DFT results

Crystal; Space group; System; Theory; Remark; Result
titanium nitride; Fm3̄m; osmium substitutional on nitrogen; optB86b-vdW on r2SCAN geometries; not checked against measurements; solution energy of Os relative to bulk Os and N₂ 9.48 eV
bare (1̄11) surface of monoclinic HfO₂; -; "Si atom (in C3H9OSi; bonded to O and 3 C) of reacted SiMe3(OH) (split into C3H9OSi (on Hf) and H (on O)), 0.76 nm⁻² coverage"; PBEsol ΔSCF on r2SCAN+rVV10 geometries; "not checked against measurements; other products may be lower"; core-level Si 2p3/2 binding-energy shift (relative to Si bonded to O and 3 C in gaseous SiMe3(OH)) -1.05 eV
O-deficient orthorhombic Pca2_1 ZrO₂ with uncompensated vacancies on 1.56% of the O sites; -; (111) film strained 0% biaxially, Zr₃₂O₆₃ model cell, polarization reversed uniformly by way of the tetragonal structure; r2SCAN meta-GGA; not checked against measurements; "switching barrier Eb 39.9 meV per formula unit; ΔE(reversed − initial), same dopant site occupancy 0.0 meV per formula unit; half of the polarisation reversal 2P_s along the c-axis 52.4 μC cm⁻²"
reaction CoCp2(g) + CH3OH(g) → Co(s) + 2 CpH(g) + HCHO(g); -; -; ωB97M-V with measured sublimation enthalpies; this method missed its lab check; ΔH_298K for the reaction 0.21 eV
Si(100)-(2×1), with one H on each dimer atom; -; etch step (*Si)2(*SiH)SiH + Br(g) → (*Si)2(*SiH)Si• + HBr(g) (Br• taking H), 1.18 nm² cell; rev-vdW-DF2//r2SCAN+rVV10; "r2SCAN+rVV10 missed its lab check on barriers; a barrierless path may exist; a lower path may exist; semilocal DFT tends to lower or remove radicals' barriers; the saddle may be that of another motion"; reaction barrier relative to the initial structure of the pathway 0.00 eV
amorphous ternary oxide containing gallium and zinc in a mole ratio of 1 to 5; -; "O atom (bonded to 4 Zn; 2.70 Å from the defect) at an O vacancy holding one H (charge -1; as H on metal; the missing O was bonded to 1 Ga and 2 Zn; nearest metals Ga at 1.5 Å, Zn at 1.5 Å, Zn at 1.9 Å, Zn at 3.1 Å and Zn at 3.2 Å)"; r2SCAN meta-GGA; "such values missed their lab check; a learned potential made the glass; it may ionize in a larger cell; metals trap two of the electrons, and in HSE06 such forms are almost never as stable as charge +1"; "nuclear quadrupole coupling constant C_Q of ¹⁷O 2.00 MHz; electric-field-gradient (EFG) asymmetry η 0.31"
amorphous ternary oxide containing indium and zinc in a mole ratio of 1 to 2; -; "In atom (bonded to 5 O; 3.49 Å from the defect) at an O vacancy holding one H (charge -1; as H on metal; the missing O was bonded to 2 In and 2 Zn; nearest metals Zn at 1.9 Å, In at 2.1 Å, Zn at 2.4 Å, In at 2.5 Å and Zn at 2.9 Å)"; r2SCAN meta-GGA; "such values missed their lab check, which had only other elements; a learned potential made the glass; it may ionize in a larger cell; metals trap two of the electrons, and in HSE06 such forms are almost never as stable as charge +1; includes a lasting rearrangement of the glass"; "¹¹⁵In quadrupole coupling C_Q (eQV_zz/h) -234 MHz; electric-field-gradient (EFG) asymmetry η 0.76"
zinc-blende indium phosphide; F4̄3m; indium self-interstitial, spin state with total moment 0 μB for defect charge +3 and 1 μB for defect charge +2; HSE06 hybrid DFT; such barriers missed their lab check, and real ones can be far lower; "ΔEb for electron capture, q = +3 (classical, from potential energy curves along the configuration coordinate) 0.65 eV; electron capture barrier from Marcus theory (initial charge state +3) 0.41 eV; classical activation energy for hole capture at charge +2, from the CC diagram 0.22 eV; activation barrier for capture of a hole at charge +2, Marcus model 0.26 eV"
amorphous ternary oxide containing gallium and zinc in a mole ratio of 2 to 1; -; "O atom (bonded to 2 Ga and 2 Zn; 2.91 Å from the defect) at interstitial H (charge -1; as H on metal; nearest metals Ga at 1.6 Å, Zn at 1.9 Å, Ga at 3.0 Å, Ga at 3.3 Å and Ga at 3.6 Å)"; HSE06 on r2SCAN geometries; "such values missed their lab check; a learned potential made the glass; usually not the lowest form at this charge; includes a lasting rearrangement of the glass"; nuclear quadrupole coupling constant C_Q of ¹⁷O -4.17 MHz
H₂PO₄⁻ attack in water that cleaves the Si–O bond of Si(OH)₃-OGe(OH)₃ (a molecular model of SiGe oxide); -; 3 extra explicit H2O, [etchant] = 1 M, associative pathway; PBE0-D3(BJ)/SMD//B3LYP-D4; "this method missed its lab check; the change with temperature is unreliable"; "per-bond log10 TST rate (rate in s⁻¹) for 1 M etchant at T = 80 °C 2.9; per-bond log10 TST rate (rate in s⁻¹) for 1 M etchant at T = 160 °C 3.1"
α-quartz SiO2; P3221; B on Si's site next to interstitial Na, charge +1, spin 1/2, about C1 symmetry, nucleus: O with 1 Si at 1.67 Å and 1 Na at 2.26 Å, with the most spin; PBEsol on HSE06 geometries; not fully relaxed; "isotropic hyperfine parameter a for ¹⁷O -23.3 MHz; anisotropic ¹⁷O hyperfine coupling constant b (A∥ = a + 2b) -111 MHz; ¹⁷O NQCC -12.3 MHz; net unpaired spin inside the atomic Voronoi polyhedron 0.759 electrons"
trigonal lithium niobate; -; potassium substitutional on lithium; r2SCAN meta-GGA; -; "nearest-neighbour distance dNN of K (neighbour: O), charge +4 2.44 Å; magnitude of the K displacement from its lattice site for defect charge +4 0.62 Å; nearest-neighbour distance dNN of K (neighbour: O), charge 0 2.30 Å; magnitude of the K displacement from its lattice site for defect charge 0 0.50 Å"
amorphous In2O3; -; "O atom (of a hydroxyl; neighbours In at 2.22 Å (which has 6 O), In at 2.25 Å (6 O), In at 2.27 Å (6 O); H at 0.985 Å; 0.98 Å from the defect) at interstitial H (charge +1; as a hydroxyl; nearest metals In at 2.4 Å, In at 2.7 Å, In at 2.8 Å, In at 2.9 Å and In at 3.7 Å)"; r2SCAN with a full core hole; "such values missed their lab check; a learned potential made the glass"; "O K-edge XANES onset shift (same atom, with defect minus without) 2.18 eV; ΔE_centroid (O K-edge XAS, relative to the same atom without the defect) 0.87 eV"
β-gallium oxide; -; oxygen self-interstitial, spin state with total moment 1 μB for defect charge +1 and 0 μB for defect charge 0; r2SCAN + one-dimensional multiphonon theory with HSE06 coupling; "other routes probably dominate; depends on where the coupling is taken; such values missed their lab check badly, and real capture can be far faster"; σn (direct multiphonon, 300 K, q = +1) 2.9e-15 cm²
Ir(111), with a quarter layer of O in fcc hollows (2×2); -; "Cl atom (in Cl4Nb; bonded to Nb, and to Ir of the surface; Cl-Nb 2.82 Å, Cl-surface Ir 2.41 Å) of reacted NbCl5 (split into Cl4Nb (on Ir and O) and Cl (on Ir)), coverage 0.98 per nm²"; RPBE ΔSCF on r2SCAN+rVV10 geometries; "not checked against measurements; other products may be lower"; ΔEB(Cl 2p3/2) + Φ(adsorbate-free surface), relative to the average over 5 Cl bonded to Nb in gaseous NbCl₅ -2.71 eV
amorphous ternary oxide containing indium and gallium in a mole ratio of 1 to 2; -; "In atom (neighbours O at 2.04, 2.07, 2.13, 2.23, 2.33 and 2.59 Å; nearest metal Ga at 3.15 Å; 2.71 Å from the defect) at interstitial H (charge +1; as a hydroxyl; nearest metals Ga at 2.5 Å, Ga at 2.7 Å, Ga at 2.7 Å, In at 2.7 Å and Ga at 3.3 Å)"; LAK on r2SCAN geometries; "such values missed their lab check, which had only other elements; a learned potential made the glass; the sign means little, as η is near 1"; "¹¹⁵In quadrupole coupling C_Q (eQV_zz/h) 379 MHz; electric-field-gradient (EFG) asymmetry η 0.95"